r²SCAN+rVV10 run on (-111) surface of monoclinic HfO2, bare at first, after ligand exchange of 3.1 O per nm² at a ratio of 2 Br per O, reaction O(surface) + Br2(g) → 2 Br(surface) + 1/2 O2(g), simulation cell with a 1.31 nm² cross-section parallel to the surface (remark: not checked against measurements) finished: mean reaction energy between zero coverage and this coverage = -0.42 eV